- SnGeSiO6 (P2): DFT (PBE) formation energy per atom -1.71 eV per atom
- HfPtS2Se2 (Pm), -3% uniaxial strain along [010], other dimensions held: GW (G0W0@PBE) calculated bandgap energy 0.91 eV